Relaxed structures from a DFT study of CF2CCHC(CF2)OH adsorbed on Al/Cu-terminated θ-CuAl2(101)

They can include metastable forms and reference structures, such as a clean host or a free molecule. Learned potentials proposed many of the starting structures, and made any amorphous part.

A slab (Al64C5Cu32F4H2O), relaxed in rev-vdW-DF2 with the first 40 atoms held:
108
Lattice="14.366 0 0 -5.9777 13.0633 0 0 0 22.5" pbc="T T F"
Al 4.841 0.175 6
Al 9.481 1.808 6
Al -0.245 3.441 6
Al 4.395 5.074 6
Al 9.035 6.707 6
Al -0.691 8.339 6
Al 3.949 9.972 6
Al 8.589 11.605 6
Cu 0.677 1.055 6.348
Cu 5.317 2.688 6.348
Cu 9.958 4.321 6.348
Cu 0.232 5.954 6.348
Cu 4.872 7.587 6.348
Cu 9.512 9.22 6.348
Cu -0.214 10.852 6.348
Cu 4.426 12.485 6.348
Al 12.49 0.901 6.696
Al 2.764 2.534 6.696
Al 7.404 4.167 6.696
Al -2.322 5.8 6.696
Al 2.318 7.433 6.696
Al 6.958 9.066 6.696
Al -2.768 10.699 6.696
Al 1.872 12.332 6.696
Al 7.045 1.556 7.896
Al 11.685 3.189 7.896
Al 1.959 4.822 7.896
Al 6.599 6.455 7.896
Al -3.127 8.088 7.896
Al 1.513 9.721 7.896
Al 6.153 11.353 7.896
Al -3.573 12.986 7.896
Cu 4.492 1.402 8.244
Cu 9.132 3.035 8.244
Cu -0.594 4.668 8.244
Cu 4.046 6.301 8.244
Cu 8.686 7.934 8.244
Cu -1.04 9.567 8.244
Cu 3.6 11.2 8.244
Cu 8.24 12.833 8.244
Al 10.034 0.64 8.598
Al 0.299 2.272 8.593
Al 4.924 3.904 8.574
Al 9.572 5.551 8.598
Al -0.176 7.189 8.581
Al 4.525 8.801 8.627
Al 9.161 10.448 8.596
Al -0.572 12.079 8.582
Al 7.372 4.093 9.713
Al 2.277 7.381 9.746
Al -2.769 10.698 9.711
Al 12.479 0.853 9.771
Al 2.741 2.483 9.767
Al -2.35 5.748 9.773
Al 6.986 9.039 9.774
Al 1.854 12.284 9.764
Cu 3.639 0.109 10.134
Cu 8.265 1.723 10.146
Cu -1.462 3.361 10.149
Cu 3.171 4.99 10.147
Cu 2.72 9.893 10.136
Cu 7.4 11.537 10.148
Cu 7.813 6.651 10.203
Cu -1.942 8.295 10.203
Al 5.721 1.504 10.503
Al 10.365 3.129 10.489
Al 0.634 4.756 10.503
Al 5.233 6.395 10.512
Al 9.867 8.127 10.536
Al 0.156 9.711 10.52
Al 4.782 11.393 10.463
Al -4.895 12.966 10.503
Al -0.17 7.099 11.527
Al 9.519 5.442 11.571
Al 9.931 0.609 11.692
Al 0.225 2.212 11.66
Al 4.841 3.799 11.651
Al 4.361 8.769 11.664
Al -0.697 12.008 11.698
Al 9.031 10.422 11.794
Cu 6.956 5.162 11.943
Cu 6.407 10.195 11.928
Cu 7.413 0.33 12.04
Cu 12.066 1.957 12.038
Cu 2.33 3.614 12.041
Cu 1.877 8.51 12.02
Cu -3.211 11.836 12.001
Cu -2.717 6.836 12.059
Al 6.805 7.762 12.294
Al -2.769 9.495 12.307
Al 1.849 11.007 12.346
Al 2.77 1.236 12.366
Al 7.382 2.813 12.361
Al 11.995 4.428 12.359
Al 2.31 6.122 12.351
Al 6.467 12.637 12.359
C -3.049 8.27 13.907
O 8.801 9.821 13.962
C 7.485 7.825 14.285
C 9.992 7.764 14.285
C 8.833 8.452 14.263
H 7.939 10.182 14.276
F -0.742 8.266 14.466
H 9.901 6.716 14.584
C -2.003 7.893 14.672
F 7.526 6.598 14.908
F 6.62 8.633 15.049
F -2.061 7.139 15.762

A slab (Al64C5Cu32F4H2O), relaxed in rev-vdW-DF2 with the first 40 atoms held:
108
Lattice="14.366 0 0 -5.9777 13.0633 0 0 0 22.5" pbc="T T F"
Al 4.841 0.175 6
Al 9.481 1.808 6
Al -0.245 3.441 6
Al 4.395 5.074 6
Al 9.035 6.707 6
Al -0.691 8.339 6
Al 3.949 9.972 6
Al 8.589 11.605 6
Cu 0.677 1.055 6.348
Cu 5.317 2.688 6.348
Cu 9.958 4.321 6.348
Cu 0.232 5.954 6.348
Cu 4.872 7.587 6.348
Cu 9.512 9.22 6.348
Cu -0.214 10.852 6.348
Cu 4.426 12.485 6.348
Al 12.49 0.901 6.696
Al 2.764 2.534 6.696
Al 7.404 4.167 6.696
Al -2.322 5.8 6.696
Al 2.318 7.433 6.696
Al 6.958 9.066 6.696
Al -2.768 10.699 6.696
Al 1.872 12.332 6.696
Al 7.045 1.556 7.896
Al 11.685 3.189 7.896
Al 1.959 4.822 7.896
Al 6.599 6.455 7.896
Al -3.127 8.088 7.896
Al 1.513 9.721 7.896
Al 6.153 11.353 7.896
Al -3.573 12.986 7.896
Cu 4.492 1.402 8.244
Cu 9.132 3.035 8.244
Cu -0.594 4.668 8.244
Cu 4.046 6.301 8.244
Cu 8.686 7.934 8.244
Cu -1.04 9.567 8.244
Cu 3.6 11.2 8.244
Cu 8.24 12.833 8.244
Al 10.019 0.64 8.597
Al 0.295 2.282 8.576
Al 4.979 3.905 8.613
Al 9.572 5.562 8.59
Al -0.14 7.175 8.58
Al 4.507 8.802 8.616
Al 9.153 10.451 8.585
Al -0.622 12.065 8.579
Al 12.469 0.878 9.746
Al -2.347 5.771 9.732
Al 6.956 9.076 9.714
Al 1.842 12.238 9.707
Al 2.724 2.47 9.762
Al 7.433 4.143 9.792
Al 2.287 7.374 9.761
Al -2.799 10.641 9.776
Cu 3.601 0.078 10.149
Cu -1.475 3.374 10.132
Cu 3.162 4.99 10.13
Cu -1.897 8.272 10.138
Cu 2.74 9.881 10.141
Cu 7.382 11.563 10.124
Cu 8.272 1.729 10.171
Cu 7.838 6.671 10.252
Al 5.693 1.409 10.481
Al 0.62 4.787 10.5
Al 5.213 6.507 10.515
Al 9.911 8.078 10.538
Al 0.197 9.664 10.499
Al 4.811 11.383 10.471
Al -4.91 12.963 10.507
Al 10.313 3.236 10.57
Al 4.803 3.781 11.542
Al 9.964 0.609 11.644
Al -0.193 7.11 11.638
Al 0.205 2.216 11.656
Al 9.58 5.552 11.723
Al 4.419 8.84 11.714
Al 9.021 10.394 11.681
Al -0.704 11.938 11.664
Cu 7.414 0.216 11.931
Cu 6.806 5.232 11.941
Cu 12.05 2.023 12.023
Cu 2.305 3.601 12.027
Cu -2.682 6.918 12.021
Cu 1.907 8.482 12.035
Cu 6.483 10.272 11.986
Cu -3.224 11.778 12.049
Al 7.29 2.734 12.238
Al 12.154 4.538 12.312
Al 7.003 7.952 12.279
Al 6.525 12.718 12.346
Al 2.723 1.215 12.366
Al 2.313 6.093 12.355
Al -2.798 9.392 12.377
Al 1.863 10.95 12.36
O 9.196 5.789 13.843
C 7.673 3.361 14.072
H 9.658 6.612 14.134
C 7.841 5.864 14.184
C 7.316 7.263 14.216
C 7.116 4.717 14.272
H 6.067 4.829 14.561
F 9.057 1.615 14.857
F 6.149 7.302 14.95
F 8.264 8.046 14.91
C 8.488 2.812 14.971
F 8.863 3.36 16.127

A slab (Al64C5Cu32F4H2O), relaxed in rev-vdW-DF2 with the first 40 atoms held:
108
Lattice="14.366 0 0 -5.9777 13.0633 0 0 0 22.5" pbc="T T F"
Al 4.841 0.175 6
Al 9.481 1.808 6
Al -0.245 3.441 6
Al 4.395 5.074 6
Al 9.035 6.707 6
Al -0.691 8.339 6
Al 3.949 9.972 6
Al 8.589 11.605 6
Cu 0.677 1.055 6.348
Cu 5.317 2.688 6.348
Cu 9.958 4.321 6.348
Cu 0.232 5.954 6.348
Cu 4.872 7.587 6.348
Cu 9.512 9.22 6.348
Cu -0.214 10.852 6.348
Cu 4.426 12.485 6.348
Al 12.49 0.901 6.696
Al 2.764 2.534 6.696
Al 7.404 4.167 6.696
Al -2.322 5.8 6.696
Al 2.318 7.433 6.696
Al 6.958 9.066 6.696
Al -2.768 10.699 6.696
Al 1.872 12.332 6.696
Al 7.045 1.556 7.896
Al 11.685 3.189 7.896
Al 1.959 4.822 7.896
Al 6.599 6.455 7.896
Al -3.127 8.088 7.896
Al 1.513 9.721 7.896
Al 6.153 11.353 7.896
Al -3.573 12.986 7.896
Cu 4.492 1.402 8.244
Cu 9.132 3.035 8.244
Cu -0.594 4.668 8.244
Cu 4.046 6.301 8.244
Cu 8.686 7.934 8.244
Cu -1.04 9.567 8.244
Cu 3.6 11.2 8.244
Cu 8.24 12.833 8.244
Al 10.019 0.64 8.597
Al 0.294 2.282 8.576
Al 4.979 3.905 8.613
Al 9.572 5.562 8.59
Al -0.14 7.175 8.581
Al 4.507 8.801 8.616
Al 9.152 10.451 8.585
Al -0.621 12.065 8.579
Al 12.469 0.877 9.746
Al -2.347 5.771 9.732
Al 6.955 9.075 9.715
Al 1.842 12.237 9.707
Al 2.724 2.469 9.762
Al 7.433 4.142 9.791
Al 2.287 7.374 9.761
Al -2.799 10.641 9.776
Cu 3.601 0.077 10.149
Cu -1.475 3.374 10.132
Cu 3.162 4.99 10.13
Cu -1.897 8.272 10.138
Cu 2.741 9.88 10.141
Cu 7.382 11.562 10.124
Cu 8.272 1.728 10.171
Cu 7.838 6.67 10.252
Al 5.693 1.409 10.481
Al 0.619 4.787 10.5
Al 5.212 6.508 10.515
Al 9.911 8.077 10.539
Al 0.198 9.663 10.499
Al 4.811 11.382 10.472
Al -4.91 12.962 10.508
Al 10.313 3.235 10.57
Al 4.803 3.78 11.541
Al 9.964 0.608 11.645
Al -0.193 7.11 11.639
Al 0.205 2.216 11.656
Al 9.579 5.55 11.723
Al 4.42 8.839 11.714
Al 9.022 10.394 11.682
Al -0.704 11.938 11.664
Cu 7.415 0.216 11.931
Cu 6.805 5.232 11.94
Cu 12.05 2.022 12.023
Cu 2.305 3.601 12.027
Cu -2.683 6.917 12.021
Cu 1.908 8.481 12.035
Cu 6.484 10.27 11.987
Cu -3.223 11.777 12.049
Al 7.292 2.736 12.237
Al 12.155 4.537 12.312
Al 7.008 7.951 12.28
Al 6.526 12.717 12.346
Al 2.723 1.215 12.366
Al 2.313 6.092 12.355
Al -2.797 9.392 12.377
Al 1.863 10.949 12.36
O 9.194 5.776 13.842
C 7.661 3.353 14.077
H 9.66 6.595 14.137
C 7.839 5.855 14.185
C 7.32 7.257 14.216
C 7.111 4.711 14.277
H 6.062 4.829 14.568
F 9.008 1.586 14.88
F 8.272 8.036 14.909
C 8.449 2.788 14.989
F 6.154 7.301 14.951
F 8.804 3.323 16.158

A slab (Al64C5Cu32F4H2O), relaxed in rev-vdW-DF2 with the first 40 atoms held:
108
Lattice="14.366 0 0 -5.9777 13.0633 0 0 0 22.5" pbc="T T F"
Al 4.841 0.175 6
Al 9.481 1.808 6
Al -0.245 3.441 6
Al 4.395 5.074 6
Al 9.035 6.707 6
Al -0.691 8.339 6
Al 3.949 9.972 6
Al 8.589 11.605 6
Cu 0.677 1.055 6.348
Cu 5.317 2.688 6.348
Cu 9.958 4.321 6.348
Cu 0.232 5.954 6.348
Cu 4.872 7.587 6.348
Cu 9.512 9.22 6.348
Cu -0.214 10.852 6.348
Cu 4.426 12.485 6.348
Al 12.49 0.901 6.696
Al 2.764 2.534 6.696
Al 7.404 4.167 6.696
Al -2.322 5.8 6.696
Al 2.318 7.433 6.696
Al 6.958 9.066 6.696
Al -2.768 10.699 6.696
Al 1.872 12.332 6.696
Al 7.045 1.556 7.896
Al 11.685 3.189 7.896
Al 1.959 4.822 7.896
Al 6.599 6.455 7.896
Al -3.127 8.088 7.896
Al 1.513 9.721 7.896
Al 6.153 11.353 7.896
Al -3.573 12.986 7.896
Cu 4.492 1.402 8.244
Cu 9.132 3.035 8.244
Cu -0.594 4.668 8.244
Cu 4.046 6.301 8.244
Cu 8.686 7.934 8.244
Cu -1.04 9.567 8.244
Cu 3.6 11.2 8.244
Cu 8.24 12.833 8.244
Al 10 0.635 8.579
Al 0.299 2.268 8.599
Al 4.947 3.913 8.576
Al 9.619 5.54 8.609
Al -0.148 7.199 8.569
Al 4.498 8.808 8.587
Al 9.143 10.434 8.61
Al -0.574 12.082 8.583
Al 12.46 0.799 9.713
Al 2.297 7.396 9.743
Al -2.784 10.706 9.723
Al 2.751 2.505 9.753
Al 7.371 4.102 9.765
Al -2.3 5.766 9.777
Al 6.929 9.002 9.76
Al 1.845 12.273 9.773
Cu 3.637 0.127 10.124
Cu 3.186 5.004 10.144
Cu 7.82 6.626 10.138
Cu 2.737 9.895 10.148
Cu 7.381 11.507 10.143
Cu 8.245 1.708 10.153
Cu -1.454 3.341 10.167
Cu -1.916 8.337 10.213
Al 5.709 1.531 10.512
Al 10.334 3.042 10.48
Al 0.636 4.766 10.516
Al 5.273 6.424 10.508
Al 9.911 8.096 10.537
Al 0.18 9.754 10.515
Al 4.835 11.285 10.502
Al -4.915 13.004 10.479
Al 9.505 5.454 11.527
Al -0.121 7.145 11.463
Al 9.919 0.505 11.66
Al 0.23 2.222 11.684
Al 4.865 3.853 11.656
Al 4.428 8.731 11.657
Al 9.082 10.426 11.67
Al -0.711 12.033 11.707
Cu 12.058 1.844 11.942
Cu 7.394 0.343 12.05
Cu 2.343 3.632 12.034
Cu 6.981 5.236 12.029
Cu -2.706 6.83 11.971
Cu 1.908 8.532 12.035
Cu 6.547 10.11 12.032
Cu -3.237 11.877 11.982
Al 11.914 4.346 12.249
Al 2.774 1.261 12.349
Al 2.327 6.139 12.345
Al 7.368 2.843 12.365
Al 6.96 7.729 12.361
Al -2.65 9.577 12.357
Al 1.857 11.028 12.37
Al 6.506 12.577 12.358
H -1.079 7.12 14.062
C -2.16 7.283 14.135
C -2.658 8.672 14.125
C 12.029 4.768 14.284
C 11.472 6.165 14.47
F -1.031 4.717 14.737
O 10.177 6.254 14.824
H 9.852 5.357 15.049
F 11.284 3.9 15.094
C -3.236 9.206 15.204
F -3.768 10.425 15.261
F -3.369 8.623 16.394
